First-principles data

Task: estimate the vdW-DF result for Ag4 In1 Y1 [F-43m] (-0.5% (001) biaxial strain) (remark: doubtful).
Answer: density of states within about 0.2 eV of the Fermi energy 0.075 states/eV per atom

Q: What does r2SCAN give for Al2 As3 Ga1 [P3m1] (+1.2% (0001) biaxial strain)?
A: The E_strained − E_unstrained is 3.384 meV atom⁻¹ and the average of the two in-plane principal stresses (tension taken as positive) is 1.988 GPa.